Simulation summary

Calculations on FeIr3 [P4/mmm] (+3.6% biaxial strain in the (110) plane) with PBEsol+DMFT yield a largest lasting magnetic moment of any d shell in the paramagnetic regime of 1.336 Bohr magnetons, a max. instantaneous d moment of 2.245 Bohr magnetons and a quasiparticle mass enhancement of 1.731. With mBEEF, we obtain for rhombohedral BaNiSi₂ [R3m] a formation energy of -0.41 eV/atom. With GGA-PBEsol, we obtain for tetragonal Nb₂Co [I4/mcm] (biaxial ε∥ = -3%, (110) plane) (remark: without LO-TO splitting) a top zone-centre optical mode of 356 cm^-1. Calculations on orthorhombic NbAu [Pmma] with LDA yield a N(E) within ~0.2 eV of EF of 0.709 states/eV per atom and an average Fermi velocity of 4.590 10⁵ m/s.